Computed values

Hf₀.₂₅Zr₀.₇₅O₂, polar orthorhombic Pca21 structure, O sublattice 6.25% vacant with no charge compensation, unstressed, one Zr₂₄Hf₈O₆₀ SQS, uniform polarization inversion, polar → tetragonal → reversed polar by LDA (remark: not checked against measurements; an electronic state is unsure) => energy of the reversed state relative to the start, with the dopants left in place 10.6 meV per formula unit
polar orthorhombic (Pca21) ZrO2 with Y on 6.25% of the cation sites and Ta on 6.25% of the cation sites, stress-free, one quasi-random Zr28Y2Ta2O64 cell, uniform polarization reversal with the polar and spacer layers swapping roles by LDA (remark: not checked against measurements) => energy of the reversed state relative to the start, with the dopants left in place -1.6 meV per formula unit, spontaneous polarization (half the charge switched along c) 56.0 μC/cm²
Pca2₁ HfO₂ with 9.38% Ni on cation sites, compensated by vacancies on 4.69% of O sites, unstressed, one Hf₂₉Ni₃O₆₁ SQS, uniform polarization inversion, polar → tetragonal → reversed polar by PBEsol (remark: not checked against measurements; an electronic state is unsure) => energy of the reversed state relative to the start, with the dopants left in place 23.7 meV per formula unit
Pca2₁ ZrO₂ with 3.12% Sr on cation sites, compensated by vacancies on 1.56% of O sites, (001) film, +3% biaxial strain, Zr₃₁SrO₆₃ SQS cell, homogeneous polarization switching with polar and spacer layers interchanged by r2SCAN+rVV10 (remark: not checked against measurements) => energy of the reversed state relative to the start, with the dopants left in place 9.8 meV per formula unit, spontaneous polarization (half the charge switched along c) 35.9 μC/cm²
Hf₀.₅Zr₀.₅O₂:Ge (polar orthorhombic, Pca2_1) with Ge on 3.12% of cation sites and 3.12% of O sites vacant, the vacancies uncompensated, σ = 0, one Zr₁₆Hf₁₅GeO₆₂ SQS supercell, coherent polarization reversal with polar/spacer layer exchange by PBEsol (remark: not checked against measurements) => energy of the reversed state relative to the start, with the dopants left in place -0.4 meV per formula unit, spontaneous polarization (half the charge switched along c) 50.7 μC/cm²
polar orthorhombic ZrO₂ with Sn substituting for 12.5% of the cations, σ = 0, one Zr₂₈Sn₄O₆₄ SQS supercell, coherent polarization reversal with polar/spacer layer exchange by r2SCAN+rVV10 (remark: not checked against measurements) => energy of the reversed state relative to the start, with the dopants left in place 0.4 meV per formula unit, spontaneous polarization (half the charge switched along c) 47.9 μC/cm²
Lu/Nb co-substituted Pca2₁ HfO₂ (Lu on 3.12% of cation sites, Nb on 3.12% of cation sites), σ = 0, one Hf₃₀LuNbO₆₄ SQS supercell, coherent polarization reversal with polar/spacer layer exchange by LDA (remark: not checked against measurements) => energy of the reversed state relative to the start, with the dopants left in place 0.2 meV per formula unit, spontaneous polarization (half the charge switched along c) 56.9 μC/cm²
polar orthorhombic HfO₂ with Si substituting for 6.25% of the cations, (001) film, +1% biaxial strain, Hf₃₀Si₂O₆₄ SQS cell, homogeneous polarization switching with polar and spacer layers interchanged by LDA (remark: not checked against measurements; the polar phase is strongly distorted) => energy of the reversed state relative to the start, with the dopants left in place -1.9 meV per formula unit, spontaneous polarization (half the charge switched along c) 40.0 μC/cm²
Pca2₁ Hf₀.₅Zr₀.₅O₂ with 6.25% Sc on cation sites, compensated by vacancies on 1.56% of O sites, (111) film, +3% biaxial strain, Hf₁₅Zr₁₅Sc₂O₆₃ SQS cell, homogeneous polarization switching with polar and spacer layers interchanged by PBEsol (remark: not checked against measurements) => energy of the reversed state relative to the start, with the dopants left in place 0.1 meV per formula unit, spontaneous polarization (half the charge switched along c) 39.7 μC/cm²
polar orthorhombic (Pca21) HfO2 with N on 3.12% of the anion sites and compensating vacancies on 1.56% of the O sites, stress-free, Hf32O61N2 cell, uniform polarization reversal with the polar and spacer layers swapping roles by LDA (remark: not checked against measurements) => energy of the reversed state relative to the start, with the dopants left in place 34.6 meV per formula unit, spontaneous polarization (half the charge switched along c) 54.7 μC/cm²
polar orthorhombic (Pca21) Hf0.5Zr0.5O2 with Sc on 3.12% of the cation sites and Ta on 3.12% of the cation sites, stress-free, one quasi-random Hf15Zr15ScTaO64 cell, uniform polarization reversal with the polar and spacer layers swapping roles by r2SCAN (remark: not checked against measurements) => energy of the reversed state relative to the start, with the dopants left in place -0.2 meV per formula unit, spontaneous polarization (half the charge switched along c) 51.8 μC/cm²
Pca2₁ HfO₂ with 3.12% Sr on cation sites, compensated by vacancies on 1.56% of O sites, (111) film, +2% biaxial strain, Hf₃₁SrO₆₃ SQS cell, homogeneous polarization switching with polar and spacer layers interchanged by PBEsol (remark: not checked against measurements) => energy of the reversed state relative to the start, with the dopants left in place 11.7 meV per formula unit, spontaneous polarization (half the charge switched along c) 45.6 μC/cm²